DFT results

CsTl2U3S8 (cesium thallium uranium sulfide) [No. 8]
functional: r2SCAN+rVV10
effective mass of electrons: 2.60 m0

Sr2NiIrGa4 [Amm2]
functional: r²SCAN
plasma frequency ωp: 3.87 eV
vF,rms: 5.16 ×10⁵ m/s
ρλ: 18.2 ×10⁻¹⁶ Ω m²
minimum plasma frequency: 2.79 eV
largest principal plasma frequency: 4.82 eV
ρλ product along the best axis: 12.2 ×10⁻¹⁶ Ω m²